Task: estimate the r²SCAN result for a Ga atom (bonded to 4 O; to 5 O without the defect; 3.85 Å from the defect) at an O vacancy holding two H (charge 0; as two H on metals; the missing O was bonded to 3 Ga; nearest metals Ga at 1.9 Å, Ga at 2.1 Å, Ga at 2.6 Å, Ga at 3.0 Å and Ga at 3.4 Å) in amorphous gallium zinc oxide with an atomic Ga:Zn ratio of 5:1 (remark: such values missed their lab check; a learned potential made the glass).
Answer: C_Q(⁷¹Ga) 28.5 MHz and EFG asymmetry parameter η 0.81

Q: What does HSE06 on r2SCAN geometries give for a Ga atom (bonded to 4 O; 3.70 Å from the defect) at an O vacancy with one H 2.3 Å away (charge -1; as H on metal; the missing O was bonded to 2 Ga and 1 Zn; the metals nearest to the vacant site are Zn at 1.2 Å, Ga at 1.7 Å, Ga at 2.5 Å, Ga at 3.0 Å and Ga at 3.1 Å) in amorphous Ga-Zn oxide (Ga:Zn = 2:1) (remark: such values missed their lab check; a learned potential made the glass; metals trap two of the electrons; the sign means little, as η is near 1)?
A: The C_Q(⁷¹Ga) is 18.4 MHz.